DFT results

Formula & Symmetry & Functional & Remark & Highest Γ-point phonon frequency [cm-1] \\
\hline
Sm$_{4}$O$_{4}$Se$_{3}$ & Amm2 & r2SCAN meta-GGA & without LO-TO splitting & 514 \\
NaSn2Br5 & C2/c & r2SCAN+rVV10 & without LO-TO splitting & 186 \\
Rb$_{2}$HgTe$_{2}$ & Cmc2$_{1}$ & r2SCAN+rVV10 & without LO-TO splitting & 118 \\
LiCaAlF$_{6}$ & P$\bar{3}$1c & r2SCAN+rVV10 & without LO-TO splitting & 716 \\
TiP2O6F2 & P-3m1 & r2SCAN+rVV10 & without LO-TO splitting & 1171 \\
Cs$_{2}$TeSe$_{2}$ & Imm2 & r2SCAN+rVV10 & without LO-TO splitting & 181 \\
LaO(IO$_{3}$) & Cc & r2SCAN+D4 & without LO-TO splitting & 809 \\
TaPtIn & F-43m & r2SCAN meta-GGA & without LO-TO splitting & 187 \\
CsScO$_{2}$ & I$\bar{4}$2d & DFT (PBEsol) & without LO-TO splitting & 745 \\
PbLaO$_{2}$I & Cmcm & HSE06 hybrid DFT & without LO-TO splitting & 525 \\
wollastonite (CaSiO$_{3}$) & P$\bar{1}$ & r2SCAN meta-GGA & without LO-TO splitting & 1071 \\
Ba$_{2}$CdCl$_{6}$ & P$\bar{6}$2m & r2SCAN+rVV10 & without LO-TO splitting & 261 \\